First-principles data

r²SCAN+rVV10 run on orthorhombic ScAlN2(110)/α-W(110) interface (remark: this method missed its lab check) finished: clamped-ion relative permittivity of the film in the thickness direction = 5.37